DFT results

free-standing Al2O3(001) (θ parent phase, C2/m, thickness of 6 cation layers), per face, 3 O removed and 2 N added, repeated 1 times, per 34 Å² cell, 2×1 periodicity, orientation indexed to a = 11.8 Å, b = 2.9 Å, c = 5.6 Å by r2SCAN+rVV10 (remark: not checked against measurements) => ΔE_rxn for the bare film reacting with NH3 to release H2O, per 3 O exchanged for 2 N (negative = exothermic) 5.554 eV, Δ(E_vac − E_VBM) relative to the bare film (bulk VBM, mean of the two faces) -2.28 eV
V_Al near the interfaces of SiO2 on polar-terminated Al0.25Ga0.75N, d = 5.9 Å from interface 1 on the Al0.25Ga0.75N side, metal-polar Al0.25Ga0.75N (0001) contacting SiO2, 4×N coordination by DFT-HSE06 (remark: one site in one model; not converged with the cell's size; an unsure charge correction; this method missed its lab check) => defect level (-2/-3) above EV of a-SiO2 3.04 eV, EC − Et (-2/-3, a-SiO2) 4.43 eV